DFT results

| Crystal | Case | Functional | Remark | Result |
|---|---|---|---|---|
| O vacancy near where SiO$_2$ meets the (11$\bar{2}$0) face of 4H-SiC | 0.0 Å into the amorphous SiO2 from interface 1, total charge 0, reaction: Si-Si + H2 → Si-H + H-Si | r²SCAN+rVV10 | one path at one site in one model; may include a change elsewhere in the stack; the reactants have a lower arrangement; not checked against measurements | activation energy of the forward reaction 1.80 eV; energy change of the reaction (products minus reactants) 0.02 eV |
| silicon dangling bond with three oxygen back bonds near the interface between SiO$_2$ and Si(001) (model 2) | 2.6 Å into the amorphous SiO2 from interface 1, total charge 0, reaction: Si-H + H2O → Si-OH + H2 | HISS | one path at one site in one model; not checked against measurements | activation energy of the forward reaction 1.94 eV |